Simulation summary

[HSE06] Ti2Nb2N3 (I4/mmm): C33 = 567.5 GPa, C44 = 143.1 GPa, Poisson's ratio (Voigt–Reuss–Hill average) = 0.256, longitudinal acoustic velocity (polycrystalline average) = 8.557 km/s, transverse sound velocity v_t of the polycrystalline aggregate = 4.899 km/s, θ_D^el = 725.4 K
[PBEsol] Ir3 La1 Zn2 (P6/mmm): C33 = 321.9 GPa, C44 = 75.42 GPa, direction-averaged Drude plasma frequency = 4.426 eV, intraband plasma frequency ω_p (E ∥ ab) = 3.466 eV, intraband plasma energy for polarisation parallel to the c axis = 5.893 eV, mean ρ_0 × λ over crystal directions = 11.43 10⁻¹⁶ Ω m²
[HSE06] B1 Ir1 Mg1 Ni2 (P4/mmm): C33 = 507.8 GPa, C44 = 79.93 GPa, Poisson's ratio (Voigt–Reuss–Hill average) = 0.290, longitudinal acoustic velocity (polycrystalline average) = 5.692 km/s, transverse sound velocity v_t of the polycrystalline aggregate = 3.093 km/s, θ_D^el = 448.8 K
[PBEsol] Ir1 Ti1 W2 (P4_2/mmc): C33 = 522.1 GPa, C44 = 98.91 GPa, Poisson's ratio (Voigt–Reuss–Hill average) = 0.303, longitudinal acoustic velocity (polycrystalline average) = 5.290 km/s, transverse sound velocity v_t of the polycrystalline aggregate = 2.811 km/s, θ_D^el = 377.1 K
[HSE06] Mo1 Ta5 (P-3m1): C33 = 300.2 GPa, C44 = 82.82 GPa, Poisson's ratio (Voigt–Reuss–Hill average) = 0.350, longitudinal acoustic velocity (polycrystalline average) = 4.431 km/s, transverse sound velocity v_t of the polycrystalline aggregate = 2.131 km/s, θ_D^el = 274.2 K
[PBEsol] Ga1 Hf4 Pd1 (I422): C33 = 174.4 GPa, C44 = 45.10 GPa, direction-averaged Drude plasma frequency = 2.835 eV, intraband plasma frequency ω_p (E ∥ ab) = 2.047 eV, intraband plasma energy for polarisation parallel to the c axis = 3.967 eV, mean ρ_0 × λ over crystal directions = 16.97 10⁻¹⁶ Ω m²
[PBEsol] Ag2 Ga1 Ti3 (P4/mmm): C33 = 191.7 GPa, C44 = 87.20 GPa, direction-averaged Drude plasma frequency = 4.733 eV, intraband plasma frequency ω_p (E ∥ ab) = 5.525 eV, mean ρ_0 × λ over crystal directions = 8.172 10⁻¹⁶ Ω m², ρλ figure of merit for basal-plane transport = 5.978 10⁻¹⁶ Ω m²
[PBEsol] Ag2 Mg1 Sn1 (P4/mmm): C33 = 111.0 GPa, C44 = 24.26 GPa, Poisson's ratio (Voigt–Reuss–Hill average) = 0.362, longitudinal acoustic velocity (polycrystalline average) = 3.782 km/s, transverse sound velocity v_t of the polycrystalline aggregate = 1.758 km/s, θ_D^el = 221.3 K
[PBEsol] Co1 Cu2 In1 (P4/mmm): C33 = 221.6 GPa, C44 = 86.30 GPa, direction-averaged Drude plasma frequency = 3.823 eV, intraband plasma frequency ω_p (E ∥ ab) = 4.233 eV, intraband plasma energy for polarisation parallel to the c axis = 2.829 eV, mean ρ_0 × λ over crystal directions = 15.71 10⁻¹⁶ Ω m²
[HSE06] Ag1 Ga2 Zr1 (P4/mmm): C33 = 175.7 GPa, C44 = 65.39 GPa, Poisson's ratio (Voigt–Reuss–Hill average) = 0.278, longitudinal acoustic velocity (polycrystalline average) = 4.831 km/s, transverse sound velocity v_t of the polycrystalline aggregate = 2.677 km/s, θ_D^el = 341.1 K
[HSE06] Ba1 H1 I1 S1 (P6_3mc): C33 = 24.02 GPa, C44 = 7.26 GPa, Poisson's ratio (Voigt–Reuss–Hill average) = 0.333, longitudinal acoustic velocity (polycrystalline average) = 2.704 km/s, transverse sound velocity v_t of the polycrystalline aggregate = 1.354 km/s, θ_D^el = 139.2 K
[PBEsol] Ca1 Cu1 Ge2 Zn1 (I-4m2): C33 = 162.5 GPa, C44 = 45.20 GPa, direction-averaged Drude plasma frequency = 4.868 eV, intraband plasma frequency ω_p (E ∥ ab) = 5.184 eV, intraband plasma energy for polarisation parallel to the c axis = 4.164 eV, mean ρ_0 × λ over crystal directions = 19.07 10⁻¹⁶ Ω m²
[PBEsol] NaTaN2 (I-42d): C33 = 93.55 GPa, C44 = 44.63 GPa, Poisson's ratio (Voigt–Reuss–Hill average) = 0.280, longitudinal acoustic velocity (polycrystalline average) = 4.336 km/s, transverse sound velocity v_t of the polycrystalline aggregate = 2.396 km/s, θ_D^el = 318.2 K
[PBEsol] Ag1 Al1 Ga4 Te8 (P-42m): C33 = 43.56 GPa, C44 = 19.32 GPa, Poisson's ratio (Voigt–Reuss–Hill average) = 0.281, longitudinal acoustic velocity (polycrystalline average) = 3.160 km/s, transverse sound velocity v_t of the polycrystalline aggregate = 1.745 km/s, θ_D^el = 186.0 K
[PBEsol] Al1 C1 Hf1 Zr1 (P-3m1): C33 = 251.8 GPa, C44 = 101.4 GPa, Poisson's ratio (Voigt–Reuss–Hill average) = 0.198, longitudinal acoustic velocity (polycrystalline average) = 5.988 km/s, transverse sound velocity v_t of the polycrystalline aggregate = 3.673 km/s, θ_D^el = 472.9 K
[PBEsol] Fe1 P1 Pd1 (P4/nmm): C33 = 353.3 GPa, C44 = 37.52 GPa, maximum local spin moment = 0.000 μB, Poisson's ratio (Voigt–Reuss–Hill average) = 0.367, longitudinal acoustic velocity (polycrystalline average) = 5.756 km/s, transverse sound velocity v_t of the polycrystalline aggregate = 2.637 km/s